Computed values

DFT (PBEsol) predicts that Ba4Zr2TiNbO12 [I4/mmm] (remark: doubtful) has a mean density of states in a window of roughly ±0.4 eV centred on E_F of 0.173 states/eV per atom.
DFT (PBEsol) gives a neutral La vacancy in LaRh3B2 [P6/mmm] (36-atom cell) a mean density of states in a window of roughly ±0.4 eV centred on E_F of 0.412 states/eV per atom.
vdW-DF-cx gives a neutral Mg vacancy in Mg2Ni3Ga [R-3m] (24-atom cell) a mean density of states in a window of roughly ±0.4 eV centred on E_F of 0.608 states/eV per atom.
DFT (PBEsol) predicts that a neutral Mg interstitial (Mg(i)) in MgSc [R-3m] (32-atom cell) has a mean density of states in a window of roughly ±0.4 eV centred on E_F of 1.010 states/eV per atom.
vdW-DF predicts that AuCuSnBi [Pmm2] has a mean density of states in a window of roughly ±0.4 eV centred on E_F of 0.428 states/eV per atom.
DFT (PBE) gives a substitutional Zn impurity at the Mg site (Zn(Mg)) in MgAg3 [Cmmm] (1 in 8) a mean density of states in a window of roughly ±0.4 eV centred on E_F of 0.281 states/eV per atom.
MS2 predicts that a neutral Nb-on-Ta antisite (Nb(Ta)) in TaNbRu6 [P4/mmm] (32-atom cell) has a mean density of states in a window of roughly ±0.4 eV centred on E_F of 1.034 states/eV per atom.
DFT (r2SCAN) gives HfOs2 [P63/mmc] a mean density of states in a window of roughly ±0.4 eV centred on E_F of 0.845 states/eV per atom.
PW91 predicts that a neutral O interstitial (O(i)) in Al4Hf2C5 [R-3m] (33-atom cell) has a mean density of states in a window of roughly ±0.4 eV centred on E_F of 0.141 states/eV per atom.
r²SCAN+SOC predicts that a substitutional Au impurity at the Pt site (Au(Pt)) in PtNiAl2 [I4/mmm] (1 in 8) has a mean density of states in a window of roughly ±0.4 eV centred on E_F of 0.382 states/eV per atom.
DFT (PBEsol) gives a substitutional In impurity at the Si site (In(Si)) (site 1 of 5) in Co2Ni2Si7Ge [Fmm2] (1 in 14) a mean density of states in a window of roughly ±0.4 eV centred on E_F of 0.269 states/eV per atom.
DFT (r2SCAN) predicts that BAlSb2 [R3m] has a mean density of states in a window of roughly ±0.4 eV centred on E_F of 0.044 states/eV per atom.
DFT (PBE) predicts that TaNbN2 [P321] (remark: doubtful) has a mean density of states in a window of roughly ±0.4 eV centred on E_F of 0.128 states/eV per atom.
DFT (PBEsol) gives a substitutional As impurity at the Se site (As(Se)) in FeSe [P63/mmc] (25% As) a mean density of states in a window of roughly ±0.4 eV centred on E_F of 1.034 states/eV per atom and a DOS spin polarization near E_F of -27.42 %.
DFT (r2SCAN) gives a substitutional C impurity at the B site (C(B)) (9-fold site) in Ta3B4 [Immm] (1 in 20) a mean density of states in a window of roughly ±0.4 eV centred on E_F of 0.271 states/eV per atom.
DFT (PBE) gives a substitutional Cs impurity at the K site (Cs(K)) in KIn4 [I4/mmm] (1 in 5) a mean density of states in a window of roughly ±0.4 eV centred on E_F of 0.378 states/eV per atom.
DFT (PBE) predicts that a substitutional Sn impurity at the P site (Sn(P)) in Au2PbP2 [Cmcm] (1 in 12) has a mean density of states in a window of roughly ±0.4 eV centred on E_F of 0.334 states/eV per atom.
DFT (PBEsol) predicts that a neutral Si-on-W antisite (Si(W)) in NbW2Si6 [C222] (36-atom cell) has a mean density of states in a window of roughly ±0.4 eV centred on E_F of 0.313 states/eV per atom.
DFT (PBE) predicts that In [I4/mmm] has a mean density of states in a window of roughly ±0.4 eV centred on E_F of 0.465 states/eV per atom.
rev-vdW-DF2 gives a substitutional Sc impurity at the Nb site (Sc(Nb)) in Hf3Nb2Al3 [P63/mcm] (12.5% Sc) a mean density of states in a window of roughly ±0.4 eV centred on E_F of 0.772 states/eV per atom.
DFT (PBEsol) gives a neutral Cu-on-Ni antisite (Cu(Ni)) in NiCu3 [Cmmm] (32-atom cell) a mean density of states in a window of roughly ±0.4 eV centred on E_F of 0.503 states/eV per atom.
WC predicts that Co substituting for Ag in Ag [Fm-3m] (1 in 27) (remark: doubtful) has a mean density of states in a window of roughly ±0.4 eV centred on E_F of 0.385 states/eV per atom.
DFT (PBE) predicts that As substituting for Si (4-fold site) in CoNiSi4 [R-3m] (1 in 16) has a mean density of states in a window of roughly ±0.4 eV centred on E_F of 0.219 states/eV per atom.
DFT (PBE) predicts that a neutral Ge interstitial (Ge(i)) in SiGe7 [Cm] (32-atom cell) has a mean density of states in a window of roughly ±0.4 eV centred on E_F of 0.204 states/eV per atom.